Ruddlesden-Popper Ba2ZrO4 in I4/mmm, V_Ba center | HSE06 | (-/0) level relative to the valence band maximum: 0.52 eV | (-/0) level's depth below the conduction band minimum: 4.08 eV | (2-/-) level relative to the valence band maximum: 0.91 eV | (2-/-) level's depth below the conduction band minimum: 3.70 eV
Ca6ZrSe8 in Fm-3m, (100) surface, ending in Ca2ZrSe4 over Se, from the bulk band edges | r2SCAN+rVV10 | VBM depth below vacuum: 5.44 eV
rock-salt CdO(311) surface, top layer half a plane of O, then Cd | r2SCAN | surface formation energy: 1.12 J/m^2 [measured: CdO (Fm-3m): mean surface energy = 0.5 J/m² (rough surface enthalpy from heat of dissolution of powder, heat of solution calorimetry)]
orthorhombic SrCaSi in Pnma, neutral V_Si center, μ_Si at the Si-rich limit | r2SCAN | unrelaxed defect formation energy: 2.99 eV
rutile GeO2 in P42/mnm, (210) surface, ending in O over O, Ge and O, from the bulk band edges | r2SCAN | electron affinity (EA): 6.24 eV
delafossite AgInO2(01-15) surface in R-3m, top layer half a plane of Ag, then O | r2SCAN | Δz of surface Ag (positive away from the slab center): -0.75 Å
strontianite (SrCO3) in Pnma, (101) surface, ending in 2 O over SrC | r2SCAN | surface formation energy: 0.53 J/m^2
monoclinic YOF in P21/c, N_O center, growth conditions giving the lowest defect formation energy | r2SCAN with HSE06 band edges | formation energy E_f of the defect with charge +3 for a Fermi level at the top of the valence band: -2.28 eV | formation energy E_f of the defect with charge +2 for a Fermi level at the top of the valence band: -1.34 eV | formation energy E_f of the defect with charge +1 for a Fermi level at the top of the valence band: 0.84 eV | formation energy E_f of the defect with charge 0 for a Fermi level at the top of the valence band: 2.28 eV | formation energy E_f of the defect with charge -1 for a Fermi level at the top of the valence band: 4.80 eV
orthorhombic Cd4Se3S in Pmn21, V_Cd center, 2a position (0, 0.16, 0), optimal growth conditions for forming this defect | r2SCAN+rVV10 with HSE06 band edges (remark: further charges may be stable) | formation energy E_f of the defect with charge +4 for a Fermi level at the top of the valence band: 2.21 eV | formation energy E_f of the defect with charge +3 for a Fermi level at the top of the valence band: 1.65 eV | formation energy E_f of the defect with charge +2 for a Fermi level at the top of the valence band: 1.39 eV | formation energy E_f of the defect with charge +1 for a Fermi level at the top of the valence band: 2.53 eV | formation energy E_f of the defect with charge 0 for a Fermi level at the top of the valence band: 2.30 eV | formation energy E_f of the defect with charge -1 for a Fermi level at the top of the valence band: 2.69 eV
tetragonal BaAu3Ge in P4/nmm, neutral V_Au center, 4e (0, 0, 0.5), Au-rich environment | r2SCAN | unrelaxed defect formation energy: 0.52 eV
β-Ga2O3 in C2/m, In_Ga-V_Ga pair | PBE0 (remark: In_Ga–v_Ga(-3) may not be converged; In_Ga–v_Ga can rearrange into a lower defect; v_Ga can rearrange into a lower defect) | pair binding energy (positive means attraction) for (In_Ga-V_Ga) (q = -3) formed from In_Ga (q = 0) + V_Ga (q = -3): 0.00 eV
orthorhombic La3SbO7(001) surface in Cmcm, top layer 2 O, then LaSb, from the bulk band edges | r2SCAN | electron affinity (EA): 2.42 eV
palmierite-type Ba3Nb2O8(10-11) surface in R-3m, top layer half a plane of Ba, then Ba and O | r2SCAN | Δz of surface Ba (positive away from the slab center): -0.58 Å
monoclinic Bi2(SO4)3 in C2/c, (O_S + S_O) defect complex, charge: 0 | r2SCAN (remark: ends as another defect, in which an exchanged atom lies far from the site that it was given) | energy cost of swapping two nearby atoms: 7.15 eV
alpha-quartz SiO2, Al_Si-Zr_Si pair | PBE0 | pair binding energy (positive means attraction) for (Al_Si-Zr_Si) (q = 0) formed from Al_Si (q = 0) + Zr_Si (q = 0): 0.16 eV | pair binding energy (positive means attraction) for (Al_Si-Zr_Si) (q = -1) formed from Al_Si (q = -1) + Zr_Si (q = 0): -0.14 eV
monoclinic SrYBS4(001) surface in P21/m, top layer Sr, then S, from the bulk band edges | r2SCAN | electron affinity (EA): 1.22 eV